First-principles data

monoclinic HfO2, Si substitutional on Hf paired with a C substitutional on O, charge -1, spin 1/2, on the O site with 4 Hf at a mean 2.20 Å, about C1 symmetry, nucleus: Hf with 6 O at 2.03 to 2.26 Å and 1 C at 2.38 Å, 2.38 Å from the atom with the most spin
functional: PBEsol on HSE06 geometries
remark: this charge is never the stable one; the isotropic part lacks core polarization
isotropic ¹⁷⁷Hf hyperfine coupling a: 73.6 MHz
axial ¹⁷⁷Hf hyperfine coupling b (A∥ = a + 2b): 9.68 MHz